Calculated properties

compound & space group & system & theory & remark & Arrhenius activation energy at 300 °C of the net-transport (not tracer) diffusivity of Au (across (001)) [eV] & log10 of the net-transport (not tracer) diffusivity of Au in cm²/s at 100 °C (across (001)) & log10 of the net-transport (not tracer) diffusivity of Au in cm²/s at 300 °C (across (001)) & log10 of the net-transport (not tracer) diffusivity of Au in cm²/s at 400 °C (across (001)) \\
\hline
AuAl & P21/m & stoichiometric crystal, cell with β = 92° & RPBE + transition-state theory with r²SCAN vibrations & the same calculation in r2SCAN missed its lab check on diffusion in compounds; a lower path may exist & 1.76 & -24.4 & -16.1 & -13.8 \\